Relaxed structures from a DFT study of these cases:
- Sc in place of one Si atom in the top plane of the Si-terminated TaSi2(10-12) surface
- Sc in place of one Si atom 0.4 Å below the Si-terminated TaSi2(10-12) surface
- Sc in place of one Si atom 1.9 Å below the Si-terminated TaSi2(10-12) surface
- Sc in place of one Si atom 4.2 Å below the Si-terminated TaSi2(10-12) surface

They can include metastable forms, forms that only their symmetry keeps from distorting, and reference structures, such as a clean host or a free molecule. Many lattices were held, and may come from another functional. Learned potentials proposed many of the starting structures, and made any amorphous part.

A slab (1 Sc, 51 Si and 24 Ta atoms), relaxed in rev-vdW-DF2 with the first 24 atoms held:
76
Lattice="9.6002 0 0 0 10.607 0 0 0 23.9" pbc="T T F"
Si 1.147 6.573 5.538
Si 5.947 6.573 5.538
Si 3.547 10.157 5.5
Si 8.347 10.157 5.5
Si 2.4 2.47 5.988
Si 7.2 2.47 5.988
Si 3.654 5.536 6.361
Si 8.454 5.536 6.361
Ta 1.2 9.047 6.38
Ta 6 9.047 6.38
Ta 0 1.433 6.81
Ta 4.8 1.433 6.81
Ta 1.2 4.425 7.24
Ta 6 4.425 7.24
Si 3.654 7.937 7.259
Si 8.454 7.937 7.259
Si 2.4 0.395 7.632
Si 7.2 0.395 7.632
Si 3.547 3.315 8.12
Si 8.347 3.315 8.12
Si 1.147 6.899 8.082
Si 5.947 6.899 8.082
Si 0 9.819 8.569
Si 4.8 9.819 8.569
Si 1.252 2.26 8.928
Si 6.055 2.263 8.928
Ta 3.585 5.786 8.977
Ta 8.387 5.788 8.977
Ta 2.389 8.768 9.409
Ta 7.188 8.769 9.412
Ta 3.599 1.161 9.823
Ta 8.4 1.163 9.836
Si 1.244 4.667 9.828
Si 6.038 4.67 9.825
Si 4.788 7.75 10.218
Si 9.591 7.75 10.218
Si 1.132 0.044 10.725
Si 5.936 0.049 10.724
Si 3.549 3.65 10.702
Si 8.355 3.654 10.685
Si 2.381 6.564 11.167
Si 7.178 6.574 11.159
Ta 1.209 2.531 11.538
Ta 6.008 2.535 11.539
Si 3.64 9.632 11.556
Si 8.445 9.648 11.555
Ta 0.002 5.57 11.967
Ta 4.797 5.568 11.975
Si 3.669 1.422 12.416
Ta 1.166 8.509 12.426
Ta 5.965 8.516 12.416
Si 8.478 1.456 12.452
Si 2.361 4.502 12.817
Si 7.183 4.504 12.756
Si 5.976 0.367 13.349
Si 3.501 7.407 13.292
Si 8.337 7.43 13.264
Si 1.157 0.36 13.372
Si 0.027 3.344 13.781
Si 4.821 3.273 13.784
Ta 3.57 9.876 14.127
Ta 8.369 9.892 14.135
Si 5.971 6.44 14.321
Si 1.164 6.293 14.41
Ta 2.432 2.295 14.456
Ta 7.216 2.323 14.512
Ta 3.618 5.234 14.916
Ta 8.309 5.27 14.88
Si 1.191 8.852 15.048
Si 5.985 8.92 15.054
Si 4.877 1.283 15.345
Si 0.064 1.313 15.377
Si 5.95 4.334 15.722
Si 3.897 7.663 15.693
Si 8.559 7.69 15.671
Sc 0.947 3.998 16.222

A slab (1 Sc, 51 Si and 24 Ta atoms), relaxed in rev-vdW-DF2 with the first 24 atoms held:
76
Lattice="9.6002 0 0 0 10.607 0 0 0 23.9" pbc="T T F"
Si 1.147 6.573 5.538
Si 5.947 6.573 5.538
Si 3.547 10.157 5.5
Si 8.347 10.157 5.5
Si 2.4 2.47 5.988
Si 7.2 2.47 5.988
Si 3.654 5.536 6.361
Si 8.454 5.536 6.361
Ta 1.2 9.047 6.38
Ta 6 9.047 6.38
Ta 0 1.433 6.81
Ta 4.8 1.433 6.81
Ta 1.2 4.425 7.24
Ta 6 4.425 7.24
Si 3.654 7.937 7.259
Si 8.454 7.937 7.259
Si 2.4 0.395 7.632
Si 7.2 0.395 7.632
Si 3.547 3.315 8.12
Si 8.347 3.315 8.12
Si 1.147 6.899 8.082
Si 5.947 6.899 8.082
Si 0 9.819 8.569
Si 4.8 9.819 8.569
Si 1.25 2.263 8.93
Si 6.051 2.262 8.926
Ta 3.588 5.789 8.978
Ta 8.388 5.788 8.975
Ta 2.387 8.77 9.409
Ta 7.191 8.768 9.411
Ta 3.596 1.16 9.818
Ta 8.397 1.163 9.835
Si 1.241 4.669 9.828
Si 6.042 4.67 9.825
Si 4.788 7.751 10.215
Si 9.593 7.75 10.223
Si 5.933 0.048 10.719
Si 1.137 0.051 10.737
Si 3.547 3.654 10.692
Si 8.349 3.651 10.692
Si 2.372 6.58 11.159
Si 7.187 6.567 11.156
Ta 1.206 2.54 11.541
Ta 6.012 2.536 11.541
Si 3.639 9.632 11.555
Si 8.45 9.63 11.555
Ta 0.002 5.552 11.987
Ta 4.801 5.568 11.975
Si 3.656 1.415 12.395
Si 8.463 1.418 12.448
Ta 1.176 8.53 12.423
Ta 5.975 8.508 12.406
Si 2.372 4.533 12.784
Si 7.186 4.517 12.781
Si 5.93 0.35 13.345
Si 3.51 7.423 13.28
Si 8.329 7.406 13.279
Si 1.109 0.383 13.452
Si 9.599 3.24 13.775
Si 4.797 3.299 13.769
Ta 3.539 9.89 14.138
Ta 8.307 9.871 14.119
Si 1.173 6.42 14.341
Si 5.987 6.428 14.305
Ta 7.149 2.316 14.448
Ta 2.455 2.352 14.424
Ta 8.397 5.204 14.942
Ta 3.592 5.257 14.919
Si 5.971 8.892 15.046
Si 1.126 9.011 15.078
Si 4.836 1.32 15.326
Si 1.191 4.237 15.733
Si 5.948 4.34 15.709
Si 3.85 7.688 15.682
Si 8.599 7.661 15.675
Sc 0.131 1.354 15.852

A slab (1 Sc, 51 Si and 24 Ta atoms), relaxed in rev-vdW-DF2 with the first 24 atoms held:
76
Lattice="9.6002 0 0 0 10.607 0 0 0 23.9" pbc="T T F"
Si 1.147 6.573 5.538
Si 5.947 6.573 5.538
Si 3.547 10.157 5.5
Si 8.347 10.157 5.5
Si 2.4 2.47 5.988
Si 7.2 2.47 5.988
Si 3.654 5.536 6.361
Si 8.454 5.536 6.361
Ta 1.2 9.047 6.38
Ta 6 9.047 6.38
Ta 0 1.433 6.81
Ta 4.8 1.433 6.81
Ta 1.2 4.425 7.24
Ta 6 4.425 7.24
Si 3.654 7.937 7.259
Si 8.454 7.937 7.259
Si 2.4 0.395 7.632
Si 7.2 0.395 7.632
Si 3.547 3.315 8.12
Si 8.347 3.315 8.12
Si 1.147 6.899 8.082
Si 5.947 6.899 8.082
Si 0 9.819 8.569
Si 4.8 9.819 8.569
Si 1.251 2.258 8.898
Si 6.055 2.27 8.937
Ta 3.6 5.785 8.975
Ta 8.393 5.779 8.988
Ta 2.388 8.769 9.411
Ta 7.187 8.774 9.411
Ta 3.585 1.165 9.836
Ta 8.39 1.154 9.815
Si 1.255 4.665 9.826
Si 6.054 4.671 9.838
Si 4.789 7.753 10.218
Si 9.586 7.754 10.216
Si 1.115 0.024 10.727
Si 5.922 0.055 10.722
Si 3.564 3.659 10.692
Si 8.394 3.629 10.758
Si 2.399 6.577 11.161
Si 7.172 6.57 11.17
Ta 1.261 2.482 11.456
Si 3.641 9.641 11.546
Ta 6.002 2.551 11.559
Si 8.434 9.637 11.571
Ta 0.001 5.655 11.928
Ta 4.806 5.555 11.992
Si 8.417 1.413 12.408
Ta 1.167 8.518 12.436
Ta 5.958 8.515 12.413
Si 3.658 1.447 12.453
Si 2.361 4.5 12.778
Si 7.209 4.524 12.881
Si 5.956 0.342 13.346
Si 3.511 7.409 13.299
Si 8.29 7.416 13.328
Si 1.151 0.425 13.383
Si 4.796 3.31 13.8
Sc 0.023 3.381 13.767
Ta 3.55 9.874 14.111
Ta 8.354 9.889 14.149
Si 1.138 6.389 14.312
Si 5.969 6.437 14.335
Ta 2.472 2.296 14.615
Ta 7.145 2.25 14.558
Ta 3.569 5.267 14.953
Ta 8.351 5.362 15.098
Si 5.98 8.924 15.056
Si 1.218 8.963 15.061
Si 0.026 1.234 15.416
Si 4.818 1.273 15.352
Si 5.923 4.356 15.74
Si 3.908 7.705 15.701
Si 8.718 7.771 15.724
Si 1.232 4.477 15.898

A slab (1 Sc, 51 Si and 24 Ta atoms), relaxed in rev-vdW-DF2 with the first 24 atoms held:
76
Lattice="9.6002 0 0 0 10.607 0 0 0 23.9" pbc="T T F"
Si 1.147 6.573 5.538
Si 5.947 6.573 5.538
Si 3.547 10.157 5.5
Si 8.347 10.157 5.5
Si 2.4 2.47 5.988
Si 7.2 2.47 5.988
Si 3.654 5.536 6.361
Si 8.454 5.536 6.361
Ta 1.2 9.047 6.38
Ta 6 9.047 6.38
Ta 0 1.433 6.81
Ta 4.8 1.433 6.81
Ta 1.2 4.425 7.24
Ta 6 4.425 7.24
Si 3.654 7.937 7.259
Si 8.454 7.937 7.259
Si 2.4 0.395 7.632
Si 7.2 0.395 7.632
Si 3.547 3.315 8.12
Si 8.347 3.315 8.12
Si 1.147 6.899 8.082
Si 5.947 6.899 8.082
Si 0 9.819 8.569
Si 4.8 9.819 8.569
Si 1.251 2.266 8.94
Si 6.048 2.269 8.944
Ta 3.589 5.783 8.971
Ta 8.386 5.779 8.967
Ta 7.153 8.756 9.301
Ta 2.398 8.781 9.395
Ta 3.594 1.161 9.837
Ta 8.387 1.224 9.827
Si 1.24 4.668 9.839
Si 6.052 4.685 9.837
Si 0.02 7.736 10.196
Si 4.789 7.759 10.214
Si 5.956 0.031 10.724
Si 1.144 0.068 10.724
Si 3.56 3.663 10.709
Si 8.351 3.691 10.725
Si 2.388 6.559 11.131
Si 7.207 6.669 11.147
Si 3.637 9.655 11.543
Ta 1.228 2.562 11.57
Ta 6.014 2.554 11.568
Sc 8.37 9.604 11.669
Ta -0.001 5.608 11.998
Ta 4.817 5.589 11.986
Si 3.677 1.443 12.442
Ta 1.247 8.47 12.441
Si 8.449 1.546 12.474
Ta 5.858 8.48 12.504
Si 2.38 4.534 12.796
Si 7.173 4.549 12.81
Si 3.494 7.404 13.307
Si 1.109 0.315 13.407
Si 6.049 0.346 13.382
Si 8.32 7.485 13.375
Si 4.795 3.298 13.816
Si 9.594 3.309 13.824
Ta 3.559 9.891 14.115
Si 1.181 6.442 14.344
Si 5.976 6.444 14.352
Ta 2.384 2.322 14.47
Ta 7.176 2.37 14.538
Ta 8.366 9.929 14.458
Ta 3.587 5.263 14.935
Ta 8.4 5.284 14.942
Si 1.24 8.88 15.105
Si 5.942 8.934 15.158
Si 4.856 1.267 15.327
Si 0.062 1.345 15.4
Si 1.186 4.364 15.725
Si 5.957 4.383 15.74
Si 3.884 7.707 15.716
Si 8.674 7.681 15.795
